First-principles data

gas-phase addition reaction of WOCl₄ with HBr giving W(OH)BrCl₄ by ωB97X-D3(BJ) => W partial charge in the first reactant (Hirshfeld scheme) 0.69 e, d(H–Br) of the reacting bond in the second reactant 1.42 Å, BO_Mayer(H–Br) of the reacting bond in reactant 2 0.99